{"formula": "Mo2S3Te", "sg": "Imm2", "xc": "r2SCAN+rVV10", "remark": "doubtful: it includes the strain energy of another functional's geometry", "formation energy [eV per atom]": -0.83}
{"formula": "Hf3BC2", "sg": "I4/mmm", "xc": "PBE", "formation energy [eV per atom]": -0.80}